DFT results

r2SCAN+rVV10, against HSE06's band edges run on NaYTe2 [R-3m], Sb_Te finished: defect's donor level, below the conduction-band bottom = 1.71 eV, dopant's acceptor level above the valence-band top = 0.57 eV, defect's deepest level, from the nearer band edge = 0.57 eV
LDA run on Er2NiSn6 [Cmmm] (remark: 4f moments left out) finished: magnetic moment = 0.00 μB/atom
PBE (five facets) run on Ni3In in the L1_2 structure at indium richness 1 finished: share of the leading facets = 99.3 %, mean work function = 4.18 eV, mean surface stress = 0.906 N/m
r2SCAN run on BaNbS3 (10-10) surface [P63/mmc] finished: surface energy = 0.28 J/m2
an estimate of Eu²⁺'s light (r2SCAN+U ΔSCF and a learned potential's force constants) run on NaBaThF7 [P21/m] finished: estimated Stokes shift of Eu²⁺ = 0.27 eV, estimated width of Eu²⁺'s emission band at 300 K = 210 meV
r2SCAN+rVV10 run on NiSn17Se36 [P-3m1] finished: density = 5.83 g/cm³, energy above competing phases = 12 meV/atom, cohesive energy = 3.41 eV/atom
an estimate of Eu²⁺'s light (r2SCAN+U ΔSCF and a learned potential's force constants) run on LiSrBr3 [Pnma] finished: estimated Stokes shift of Eu²⁺ = 0.15 eV, estimated width of Eu²⁺'s emission band at 300 K = 148 meV
PBE run on Cs3Ba5Au10Sn2 (0001) surface [R-3m] finished: surface energy = 0.05 J/m2
r2SCAN run on W3B [Cmcm], no spin finished: formation energy = -0.18 eV/atom
PBEsol run on Al on GaP(110) finished: log10 of the density of mid-gap states = 14.36 per eV and cm², work of separation = 2.07 J/m², pinning slope S = 0.083
LDA run on ReAlSi [Cmcm] finished: formation energy = -0.49 eV/atom
HSE06 run on Sr2RhTaO6 [P21/c] finished: calculated least direct gap = 3.15 eV
NEVPT2 run on Sr2Al6O11 [Pnnm] finished: energy of Cr³⁺'s ⁴T2 band = 2.24 eV, energy of Cr³⁺'s ⁴T1(F) band = 3.32 eV
r2SCAN run on PrSmThAl4 [Pmmn] finished: formation energy = -0.46 eV/atom
r2SCAN run on BiHfF7 [P42nm] finished: formation energy = -3.39 eV/atom
r2SCAN run on CoRh3O6 [P21] finished: volume = 9.7 Å³/atom